At the DFT (r2SCAN) level, NbMo in Cmmm (+3% biaxial strain in the (100) plane, other dimensions held) (remark: without LO-TO splitting) shows a top optical phonon of 208 cm⁻¹.